Ni vacancy in amorphous Ni₅₀Zr₅₀, site-averaged by DFT (r2SCAN) (remark: not checked against measurements; a learned potential made the glass; only 2 sites gave a value; sites were chosen for an easy hop of the host's atom) => barrier for a nearby nickel atom to jump into the vacant site 0.39 eV
Ni vacancy in amorphous Ni₅₀Ta₅₀, site-averaged by PBEsol on r²SCAN geometries (remark: not checked against measurements; a learned potential made the glass; only 2 sites gave a value; sites were chosen for an easy hop of the host's atom) => barrier for a nearby nickel atom to jump into the vacant site 1.49 eV